* MnNi3 (I4/mmm), (100) facet, 7.0 Å thick: vdW-DF2 (remark: not the ground state) net magnetization 1.3 μB/atom
* Sr2CuP2O8 (C2/m): optB88-vdW (remark: not the ground state) net magnetization 0.0 μB/atom
* LiLa2ReO6 (P21/c), (010) facet, 11.3 Å thick: GGA-PBEsol net magnetization 0.1 μB/atom
* TiCoNiCu (P4mm), (110) facet, 6.3 Å thick: LDA net magnetization 0.1 μB/atom
* CsPrS2 (R-3m), (11-20) facet, 8.4 Å thick: GGA-PBEsol net magnetization 0.5 μB/atom
* U2Co2Sn (P4/mbm), (100) facet, 10.8 Å thick: r²SCAN (remark: doubtful) net magnetization 0.6 μB/atom
* α-TeVO4, (001) facet, 6.0 Å thick: r²SCAN net magnetization 0.2 μB/atom
* TiMnAl2 (P4/mmm): HSE06 net magnetization 1.1 μB/atom
* BaMnPF (P4/nmm), (100) facet, 7.9 Å thick: mBEEF net magnetization 1.0 μB/atom
* Nb2CrMn (Fm-3m), (110) facet, 4.3 Å thick: GGA-PBEsol net magnetization 0.7 μB/atom
* Cs2IrOCl5 (Cmcm), (001) surface, 4.3 Å film: GGA-PBEsol net magnetization 0.2 μB/atom
* Mo2VSe6 (Cm), 2D sheet, 2-layer slab: r²SCAN+rVV10 net magnetization 0.1 μB/atom
* NbNi8, (100) film, about 11 Å thick ({110} on the underlying cubic axes), with Co for the outermost Ni: GGA-PBEsol net magnetization 0.5 μB/atom
* Ru2Co (P-3m1), (0001) facet, 18.9 Å thick: HISS net magnetization 1.4 μB/atom
* Co4Ni, (110) film, about 8 Å thick ({210} on the underlying cubic axes): GGA-PBEsol net magnetization 1.5 μB/atom
* IrNi4, (100) film, about 8 Å thick ({310} on the underlying cubic axes), with Pt for the outermost Ni: r²SCAN net magnetization 0.8 μB/atom
* SrPb3TiVO8 (Amm2): r²SCAN net magnetization 0.1 μB/atom
* CsCaMnCl6 (C2), (100) facet, 6.9 Å thick: LDA net magnetization 0.4 μB/atom
* FeCoPt (P-6m2): r²SCAN net magnetization 1.7 μB/atom
* CaMnIrGe2 (I-4m2), (100) facet, 6.0 Å thick: r²SCAN+rVV10 net magnetization 0.7 μB/atom
* MnCo4 (I4/m), (110) facet, 11.6 Å thick: HSE12 net magnetization 2.4 μB/atom
* BaCuCrTeS2 (P21/m): HSE06 net magnetization 0.5 μB/atom
* Ta3Mo2Rh, (010) surface slab, parent-cubic {110} orientation, thickness of about 13 Å, with replacement of the outermost molybdenum by chromium: HSE06 net magnetization 0.4 μB/atom
* MnCo5Ga2 (I4/mmm), (100) facet, 4.0 Å thick: HSE06 net magnetization 1.7 μB/atom